Calculated properties

Q: What does rVV10 give for monoclinic ordered SnS$_{1.25}$Te$_{0.25}$Se$_{0.5}$ [Cm, No. 8] (remark: doubtful: it includes the strain energy of another functional's geometry)?
A: The ΔH$_f$ is -0.35 eV/atom.

Task: estimate the DFT-PBEsol result for the (010) surface of Hf2Zr3C2N3 [Immm] (4.6 Å film).
Answer: surface energy per unit area 1.85 J/m²

Q: What does DFT (LDA) give for triclinic ordered Sn$_{0.5}$Ge$_{0.5}$S$_{1.5}$Se$_{0.5}$ [P1, No. 1]?
A: The computed band gap is 1.63 eV.

Task: estimate the rigid-ion Morse (force field) result for the (001) surface of bridgmanite (MgSiO3) [Pnma] (4.8 Å film).
Answer: surface energy per unit area 1.76 J/m²

Experimentally, PbSe (NaCl type, Fm-3m) has a density of 8.274 g/cm³ (300 K).
Q: What does rev-vdW-DF2 give for orthorhombic PbSe [Cmcm, No. 63]?
A: The lattice constant a is 4.282 Å, the b lattice parameter is 11.99 Å, the lattice constant c is 4.472 Å, the density is 8.279 g/cm3, the mean nearest-neighbor separation is 2.846 Å and the avg. interlayer spacing is 5.994 Å.

Task: estimate the revPBE result for Na2Li2Se3S [P3m1].
Answer: harmonic mean of the directional hole effective masses 1.455 mₑ

Task: estimate the AM05 result for wurtzite BP(10$\bar{1}$0) [P6$_3$mc, No. 186] (5.5 Å slab) (remark: doubtful: it includes the strain energy of another functional's geometry).
Answer: surface energy per unit area 1.69 J/m²

Q: What does PBE+D3(BJ) give for the neutral $\mathrm{v_{Zn}}$ defect in rhombohedral ordered Mg$_{0.6}$Zn$_{0.4}$O [R$\bar{3}$m, No. 166] (40 atoms per supercell)?
A: The total magnetic moment per cell is 1.906 Bohr magnetons and the maximum local spin moment is 0.175 Bohr magnetons.

Task: estimate the DFT (LDA) result for the (001) surface of Hf2ZrC3 [Immm] (4.9 Å film).
Answer: mean nearest-neighbor separation 2.245 Å, geometric slab thickness excluding atomic radii 3.170 Å and shortest interatomic distance d$_{min}$ 2.219 Å

Task: estimate the PET-OMat-S (machine-learned potential) result for orthorhombic ZrTi$_2$V$_2$N$_5$ [Immm, No. 71].
Answer: ΔH$_f$ -1.44 eV/atom

Q: What does PET-OMat-S (machine-learned potential) give for tetragonal SrLaBi(1 0 0) [I4/mmm, No. 139] (7.3 Å slab)?
A: The surface energy per unit area is 0.51 J/m².

Task: estimate the WC result for monoclinic ordered In$_{0.2}$Ga$_{0.4}$Al$_{0.4}$As$_{0.8}$P$_{0.2}$ [Cm, No. 8] (remark: doubtful: it includes the strain energy of another functional's geometry).
Answer: ΔH$_f$ -0.37 eV/atom